Simulation summary

According to r²SCAN, an H atom (neighbours Ga at 1.74 Å (which has 3 O), Ga at 1.74 Å (3 O); nearest O at 2.64 and 2.65 Å) at an O vacancy holding one H (charge +1; as H on metal; the missing O was bonded to 2 Ga and 1 Zn; nearest metals Ga at 1.9 Å, Ga at 2.0 Å, Zn at 2.6 Å, Zn at 3.0 Å and Zn at 3.4 Å) in amorphous Ga-Zn mixed oxide with a molar Ga-to-Zn ratio of 1:5 (remark: such values missed their lab check, which had only other elements; a learned potential made the glass) has a C_Q (e²qQ/h) of ²H of 0.058 MHz and an EFG asymmetry parameter η of 0.45.
According to r2SCAN ΔSCF, the O atom (of those within 4 Å) whose 1s level changes most at an O vacancy holding one H (charge +1) in amorphous form of Ga₂O₃ (remark: not checked against measurements; a learned potential made the glass; some sites include a lasting rearrangement of the glass) has a site-to-site variation (1σ) in the O 1s core-level shift across 24 sites of 0.43 eV.
At the r2SCAN on r2SCAN+rVV10 geometries level, a C atom (bonded to 2 F and C; one of 2 alike) of intact adsorbed hexafluorobutadiene on fluorinated monoclinic HfO₂(-111) with a surface F density of 18.3 × 10¹⁴ cm⁻² (adsorbed at a surface density of 0.76 × 10¹⁴ per cm²) (remark: the surface is metastable, as it has a lower form) shows a ground-state partial charge on C from Bader analysis of 1.09 e, a C Bader charge (core-hole state, incl. hole charge) of 0.30 e, an adsorbate's uptake of Bader electrons in response to core ionisation (overstates the charge transfer) of 0.05 and a max–min spread in initial-state C 1s chemical shifts among like atoms of 0.32 eV.
According to rev-vdW-DF2, the dissociation of SiH₂I₂* into SiHI₂* and H* on the Si-terminated NiSi₂(111) surface precovered with 15.6 Si atoms/nm² (periodic surface cell of 1.15 square nanometres) (remark: this method missed its lab check on clean surfaces' barriers; a lower path, on which other bonds change too, may exist; only an estimate, as no saddle converged; it binds differently on the clean surface) has a TS energy shift, covered minus clean surface, gas-referenced of -0.09 eV.
According to harmonic transition-state theory on rev-vdW-DF2, the reaction Mo(CH2CHCHCH2)3* → Mo(CH2CHCHCH2)2* + CH2CHCHCH2* on Mo(110) precovered with 11.4 H per nm² (1.75 nm² cell) (remark: this method missed its lab check on clean surfaces' barriers; the barrier may be far too high, as the path may not begin at the reactant's lowest pose; may be too fast, as any rise to the separated fragments isn't counted) has a log10 of the forward rate constant in s⁻¹ at 200 °C of -1.4, a log10 of the forward rate constant in s⁻¹ at 300 °C of 1.3, a log10 of the forward rate constant in s⁻¹ at 400 °C of 3.2 and a log10(s_r) at 300 °C, with s_r the reactive sticking coefficient without blocking by the layer of 0.0.
According to r2SCAN with HSE06 band edges, a Coᵢ center in zircon-type HfSiO₄ (remark: a lower state may be missing; less sure for a partly filled d or f shell; an unsure finite-size correction; the host's gap may be too narrow) has a transition level ε(3+/2+) measured from the VBM of 1.61 eV and a transition level ε(3+/2+) measured down from the CBM of 5.63 eV.
At the r²SCAN level, a freestanding [0001]-oriented nanowire, 2.05 nm in diameter, of MoP [P-6m2, #187] (73 atoms per unit cell, composition Mo₃₇P₃₆) (remark: not checked against measurements; magnetic here, unlike the bulk, perhaps spuriously) shows an E − E_bulk per atom (0 K, μ of excess atoms set to that of metallic Mo) of 0.425 eV per atom and a surface energy per nominal area at 0 K (excess atoms referenced to Mo metal) of 2.42 J m⁻².
According to RPBE-D3(0) on r2SCAN+rVV10 geometries, one O2 molecule on free-standing monolayer 1H-MoS2 with a vacancy of one Mo and three of its S neighbours (cut from the upper face) (dissociated and chemically bound to the sheet) (remark: the defect has reconstructed, with an atom moved to another site; one such state, which may not be the lowest) has a largest counter-aligned local moment, magnitude within its PAW sphere of 0.20 Bohr magnetons and a largest local magnetic moment (magnitude, within the PAW sphere) of 0.24 Bohr magnetons.